First-principles data

Within r2SCAN molecular dynamics, the recoil ejection of Hf from the surface of amorphous HfO2 after 0.8 per nm² O-to-2 Cl replacements on the bare surface (kick along the outward normal to the Hf atom, which has 5 Hf-O and 1 Hf-Cl bonds to the surface and lies 1.50 Å below the highest atom, 1.19 nm² cell at 0 K, one trajectory after a recoil of 18.69 eV, the departing fragment being the kicked atoms with any ligands that hung on them, less any that have broken away) (remark: a learned potential made the glass) is found to have a drag-back force on the escaping fragment at 13.25 fs of 5.65 eV/Å, a drag-back force on the escaping fragment at 24.26 fs of 5.41 eV/Å, a drag-back force on the escaping fragment at 38.77 fs of 4.55 eV/Å, a drag-back force on the escaping fragment at 52.04 fs of 2.00 eV/Å, a drag-back force on the escaping fragment at 68.91 fs of 5.47 eV/Å and a drag-back force on the escaping fragment at 86.86 fs of 8.68 eV/Å.

Within r2SCAN molecular dynamics, the recoil ejection of AlCl from the surface of Cl-modified Al(110) (13.3 Cl nm⁻² added to the bare surface) (kick along the outward normal to the group fragment of 1 Al and 1 Cl as a whole with ligands that it shared with its neighbours, which has 6 Al-Al and 1 Cl-Al bonds to the surface and whose Al lies 5.69 Å below the highest atom, 0.90 nm² cell at 0 K, one trajectory after a recoil of 6.039 eV, the departing fragment being the kicked atoms with any ligands that hung on them, less any that have broken away) (remark: may be off, as the trajectory didn't conserve energy well) is found to have a drag-back force on the escaping fragment at 202.88 fs of -0.55 eV/Å, a drag-back force on the escaping fragment at 245.74 fs of 0.70 eV/Å, a drag-back force on the escaping fragment at 311.96 fs of -1.28 eV/Å, a drag-back force on the escaping fragment at 397.67 fs of -0.84 eV/Å, a drag-back force on the escaping fragment at 471.69 fs of -0.10 eV/Å and a drag-back force on the escaping fragment at 534.02 fs of -0.70 eV/Å.

Within r2SCAN molecular dynamics, the recoil ejection of InF from the surface of fluorinated bixbyite In2O3(111), with 3.4 bridging F per nm² (kick along the outward normal to the group InF as a whole with ligands that it shared with its neighbours, which has 3 In-O, 2 In-F and 2 F-In bonds to the surface and whose In lies 1.50 Å below the highest atom, 1.78 nm² cell at 0 K, one trajectory after a recoil of 12.94 eV, the departing fragment being the kicked atoms with any ligands that hung on them, less any that have broken away) is found to have a drag-back force on the escaping fragment at 139.3 fs of 1.56 eV/Å, a drag-back force on the escaping fragment at 178.28 fs of 1.18 eV/Å, a drag-back force on the escaping fragment at 226.28 fs of -1.37 eV/Å and a drag-back force on the escaping fragment at 289.28 fs of -2.55 eV/Å.

Within r2SCAN molecular dynamics, the recoil ejection of Ti(OH) from the surface of hydroxylated anatase TiO2(001), with 4.7 terminal OH per nm² (single-trajectory MD, 16.73 eV recoil of the whole Ti(OH) group along the outward surface normal, 4 Ti-O bonds to the surface, Ti 2.25 Å below the highest atom, 1.28 nm² cell, 0 K, departing fragment including ligands taken along by the kicked atoms and excluding any that broke off) is found to have a drag-back force on the escaping fragment at 89.22 fs of -1.50 eV/Å, a drag-back force on the escaping fragment at 107.56 fs of -2.42 eV/Å and a drag-back force on the escaping fragment at 124.94 fs of 4.11 eV/Å.